Calculated properties

With HSE06, we obtain for a (110)-oriented AuSnBi surface (space group F-43m, cubic) (9.7 Å thick layer) (remark: doubtful: it includes the strain energy of another functional's geometry) a specific surface energy of 0.43 J m⁻². Calculations on the (010) surface of CuSnBiTe3 (space group P21/m) (8.5 Å film) with LDA (remark: doubtful: it includes the strain energy of another functional's geometry) yield a specific surface energy of 0.33 J m⁻².